Calculated properties

YLa3Ge2I4 (space group No. 6) | PBE+D3(BJ) (remark: doubtful: the gap is so narrow that the bands may be inverted) | electron band mass: 0.31 m_e
α-lead(II) fluoride(010), 3.9 Å film | DFT (PBEsol) | ionization potential: 6.88 eV
SrGaGe (space group P-6m2) | DFT (r2SCAN) | cell volume per atom: 24.8 Å3/atom
lanthanum cadmium tin oxide (La2CdSnO6) (space group No. 14), (001)-oriented surface, 6.0 Å film | DFT (PBEsol) | E_vac − E_CBM: 3.39 eV
Sn2GeSi5 (space group No. 160), P_{Si} defect (site 5 of 5), 1 in 20 | PET-OMat-S (machine-learned potential) | substitution energy E_sub: 0.27 eV
titanium tungsten nitride (Ti2WN3) (space group No. 12) | DFT (PBEsol) | density of states within about 0.4 eV of the Fermi energy: 0.468 states/eV per atom
strontium calcium titanium oxide (SrCaTi2O6) (space group No. 121), La_{Ca} defect, 1 in 4 | DFT (PBE) | lattice parameter a: 5.500 Å | unit-cell parameter c: 7.894 Å | mean dopant-site bond length (CN = 8): 2.605 Å | ΔV/V (per-atom volumes): 1.103 %
InGaSe2 (space group P63mc) | optB88-vdW (remark: doubtful: it includes the strain energy of another functional's geometry) | E_f: -0.51 eV per atom
Ta2GeTe (space group Imm2), (010) surface, 5.4 Å film | DFT (PBE) | vacuum work function: 4.14 eV
tin silicide (Sn5Si7) (space group No. 8) | DFT (r2SCAN) | lattice parameter a: 18.23 Å | b: 4.158 Å | unit-cell parameter c: 8.373 Å | interaxial angle β in the conventional cell: 103.2 degrees
Al2AsP(010) (space group No. 26), 6.8 Å film | MACE-MPA-0 (machine-learned potential) | surface formation energy: 0.62 J m⁻²
lithium tantalum niobium oxide (Li2TaNbO6) (space group No. 5) | DFT (PBEsol) | electron band mass: 1.67 m_e
Pr (space group P63/mmc) | r2SCAN+rVV10 | calculated bandgap energy: 0.00 eV [lab value: Pr (phase not stated): band gap = 0 eV (metallic, no gap)]
scandium aluminum nitride (ScAlN2) (space group No. 8) | DFT (r2SCAN) | calculated bandgap energy: 1.18 eV
yttrium nickel silicide (YNi2Si2) (space group No. 139), (100)-oriented surface, 5.9 Å film | DFT (PBE) | vacuum work function: 4.20 eV
Tb-Au-Cu compound TbAuCu4 (space group No. 216) | DFT (PBE) | lattice parameter a: 7.157 Å [lab value: a = 7.175 Å (AuBe5 type)]